When BaSrCu2Ge6 (space group Amm2) is calculated with HSE06, the computed band gap is 0.00 eV.

When a neutral Y vacancy (V_{Y}) in YLiS2 (space group I4_1/amd, No. 141) (32-atom cell) is calculated with PBEsol (remark: doubtful: the moment doesn't fit the electron count, so bands are partly filled on this k-mesh), the net spin magnetic moment per cell is 1.214 Bohr magnetons and the largest single-site spin moment (m_max) is 0.188 Bohr magnetons.

We ran PET-MAD-S 1.6 (machine-learned potential) on Sn8Au7AgSb8 (space group P1, No. 1) and found that its Hill shear modulus is 21.43 GPa, its VRH Young's modulus is 58.87 GPa, its highest zone-center phonon frequency of the computed cell is 170.0 cm-1, its Poisson's ratio (Hill) is 0.374, its polycrystalline longitudinal sound velocity is 3.384 km/s and its v_t (polycrystal) is 1.520 km/s.

When the (110) face of AlInPd2 (space group P4/mmm, No. 123) (13.0 Å film) is calculated with HISS (remark: doubtful), the density of states N(E) averaged over approximately E_F ± 0.2 eV is 0.272 states/eV per atom.

We ran PET-MAD-S 1.6 (machine-learned potential) on a neutral Si vacancy in Ti6Ge2Si (space group P31m) (54-atom cell, from the pure elements) and found that its ΔE_f is 2.69 eV.

When the (110) face of SnWV (space group I4/mmm, No. 139) (6.7 Å film) is calculated with HISS (remark: doubtful), the workfunction is 4.72 eV.

When WRu3Si2 (space group P4/mmm) is calculated with rev-vdW-DF2 (remark: doubtful: it includes the strain energy of another functional's geometry), the ΔH_f is -0.37 eV atom⁻¹.

When a free-standing 2D crystal of Ti2Hf2Se7Te (space group Pm, No. 6) (1 layer) is calculated with SCAN+rVV10, the workfunction is 5.30 eV.

We ran r2SCAN+rVV10 on the (110) surface of Fe2Al (space group I41/amd) (3.8 Å film) and found that its workfunction is 4.14 eV.

When the (110) face of Zn4Au5Ge (space group P4/mmm, No. 123) (9.1 Å film) is calculated with r²SCAN (remark: doubtful), the density of states N(E) averaged over approximately E_F ± 0.2 eV is 0.257 states/eV per atom.

We ran MACE-MPA-0 (machine-learned potential) on Ba2Hf2ZrO8 (space group C2/m) and found that its v_t (polycrystal) is 2.432 km/s and its Debye temperature Θ_D from the average sound velocity is 316.2 K.

When the (10-10) face of PtPdGe (space group P6_3mc, No. 186) (7.1 Å film) is calculated with r²SCAN, the density of states N(E) averaged over approximately E_F ± 0.2 eV is 0.496 states/eV per atom.

We ran PBEsol on a neutral Te vacancy (V_{Te}) (site 6 of 7) in Zn4Cd3Te7 (space group R3m, No. 160) (42-atom cell, from the pure elements) and found that its ΔE_f is 2.35 eV.

We ran PBEsol on La4PSeS2 (space group I-4m2, No. 119) and found that its bulk elastic modulus is 84 GPa.

We ran PBEsol on a neutral O vacancy (V_{O}) (site 3 of 3) in Ta2SrNaO6 (space group Cmmm, No. 65) (30-atom cell) (remark: doubtful: a label or description may not fit the structure that was computed) and found that its density of states N(E) averaged over approximately E_F ± 0.4 eV is 0.214 states/eV per atom.

We ran LDA on the (001) face of VTaSi (space group Pnma, No. 62) (7.8 Å film) and found that its workfunction is 4.38 eV.

We ran AM05 on TiTa2SiC4 (space group P3m1, No. 156) and found that its density of states N(E) averaged over approximately E_F ± 0.4 eV is 0.406 states/eV per atom.

When neutral antisite As on the Se sublattice (As_{Se}) in a sheet of AsSeCl (36-atom cell) is calculated with LDA, the workfunction is 6.02 eV.

We ran mTASK on the (0001) surface of Ni3Al (space group P63/mmc) (8.1 Å film) (remark: doubtful) and found that its workfunction is 4.46 eV.

We ran PBEsol on Ga3Co6Fe (space group P2_1/m, No. 11) and found that its atomic volume is 11.2 A^3/atom.

When CuAu2Ta (space group P4/mmm, No. 123) is calculated with BLYP, the density of states N(E) averaged over approximately E_F ± 0.2 eV is 0.540 states/eV per atom and the mean Fermi speed is 6.279 10⁵ m/s.

We ran vdW-DF-cx on ScCaSb (space group I4/mmm, No. 139) (remark: doubtful: it includes the strain energy of another functional's geometry) and found that its ΔH_f is -0.90 eV atom⁻¹.

When a N-on-O substitution (N_{O}) (site 2 of 4) in MnBa2O3 (space group C2/c, No. 15) (1 in 12) is calculated with PBEsol+U (remark: not the ground state), the net spin magnetic moment per cell is 19 Bohr magnetons and the largest single-site spin moment (m_max) is 4.459 Bohr magnetons.

We ran PET-OMAD-S (machine-learned potential) on neutral antisite In on the Sb sublattice (In_{Sb}) in InAu4Sb (space group P2/c, No. 13) (24-atom cell, from the pure elements) and found that its ΔE_f is -0.50 eV.